First-principles data

Formula & Symmetry & System & Theory & Electron affinity [eV] \\
\hline
rutile GeO2 & P42/mnm & (100) slab, t_film = 6.6 Å & HSE06@PBE & 5.7 \\
Al5NAs4 & Cm & (010) surface, 5.8 Å film & PBEsol & 4.9 \\
MgTaN2 & I41/amd & (101) slab, t_film = 3.8 Å & HSEsol+SOC & 2.8 \\
ZnSiO3 & Pnc2 & (010) slab, t_film = 7.2 Å & r2SCAN & 3.5 \\